Simulation summary

| Crystal | Space group | System | Functional | Remark | Result | experiment |
|---|---|---|---|---|---|---|
| Be2Sc | Fd-3m, cubic | at 9 GPa | LAK | - | calculated band gap E_g 0.00 eV | - |
| MoVSe4 | P-6m2, hexagonal | on the lattice of MoVS4 | rev-vdW-DF2 | - | mean nearest-neighbour distance 2.467 Å; average nearest-neighbor distance at the 3-coordinate Se site 2.467 Å | - |
| Na2MnZnBi2 | P-4m2, tetragonal | - | PBE | - | net magnetization 0.00 μ_B/atom | - |
| HfTi2VO8 | Cm, monoclinic | - | PET-OMat-S+D3(BJ) (machine-learned potential) | without LO-TO splitting | top zone-centre optical mode 868 cm-1 | - |
| OsRuAs4 | P2/m | +0.75% uniaxial strain along [001] | PET-MAD-S 1.6 (machine-learned potential) | - | minimum optical phonon frequency ω_min at the Γ point (imaginary modes negative) 131.4 cm-1 | - |
| rock salt titanium carbide | Fm-3m, cubic | - | LDA | - | bulk modulus K 284 GPa | bulk modulus = 242 GPa (cubic, polycrystal, 293 K) |
| Ag2ScAlO4 | P-3m1 | - | revPBE | - | m_e* 0.45 m0 | - |
| barium antimonate | P-31m, trigonal | -1.2% biaxial strain in the (0001) plane | CHGNet 0.3.0 (machine-learned potential) | without LO-TO splitting | top zone-centre optical mode 586 cm-1 | - |